Computed values

| Crystal | Space group | System | Method | Remark | Result |
|---|---|---|---|---|---|
| zinc telluride (ZnTe) | - | (10-10) surface slab, about 11 Å thick, with S for the outermost Te | HSE06@PBE | - | CBM depth below vacuum 3.94 eV |
| hexagonal close-packed elemental ruthenium | - | neutral interstitial hydrogen atom (H_i), 36-atom cell | PBEsol | - | mean density of states in a window of roughly ±0.4 eV centred on EF 0.747 states/eV per atom |
| AlB2N2P | Imm2 | (100) surface, 5.1 Å film | r2SCAN | doubtful: it includes the strain energy of another functional's geometry | surface energy γ 1.30 J/m^2 |
| Zr2CN | R-3m, no. 166 | - | PBE | - | mean density of states in a window of roughly ±0.2 eV centred on EF 0.246 states/eV per atom; mean magnitude of the group velocity on the Fermi surface 8.299 10⁵ m/s |
| LaYTa2O8 | C2 | neutral Y-on-Ta antisite (site 2 of 2), 24-atom cell, from the pure elements | SevenNet-l3i5 (machine-learned potential) | - | E_form 4.16 eV |
| LiCoAs | P4/nmm, no. 129 | (001) facet, 12.3 Å film | PBE | - | mean density of states in a window of roughly ±0.2 eV centred on EF 0.801 states/eV per atom |
| TiAsI | P3m1, no. 156 | nanosheet, 2 layers | rev-vdW-DF2 | doubtful | CBM depth below vacuum 5.48 eV |
| SnGeTe2 | C2/m | - | PET-OMAD-S (machine-learned potential) | - | volume 28.2 Å³ per atom |
| Si3CGe2 | P3m1, no. 156 | (11-20) facet, 3.6 Å film | PBE | - | ionisation energy 4.88 eV |
| ordered Sb2Se1.5Te1.5 | - | nanosheet | r2SCAN | - | cell parameter a 4.165 Å; unit cell dimension b 7.210 Å; out-of-plane distance between the outermost atoms 7.151 Å |
| TiNbAlC | P-3m1, no. 164 | neutral niobium-on-titanium antisite defect (Nb_Ti), 32-atom cell | PBE | - | mean density of states in a window of roughly ±0.4 eV centred on EF 0.341 states/eV per atom |
| PbFCl-type zirconium oxide sulfide | - | zirconium-site scandium (Sc_Zr), 1 in 8 | r2SCAN+D3(BJ) | - | substitution energy E_sub 1.15 eV |